DFT results

According to ωB97X-D3(BJ), gaseous SiHMeCl2⁻ (doublet, anion of: dichloro(methyl)silane) (remark: the ion is at best metastable) has a Cl–Si–H valence angle of 94 °.
According to ωB97X-D3(BJ), gaseous SiHMeCl2⁺ (doublet, cation of: dichloro(methyl)silane) has a Cl–Si–H valence angle of 117 °.